DFT results

[r2SCAN] BaTaS3 (space group Pnma): optical absorption per unit volume of a small spherical particle in water between 400 and 700 nm = 5.4 μm²/μm³, optical absorption per unit volume of a small spherical particle in water between 700 and 1350 nm = 22 μm²/μm³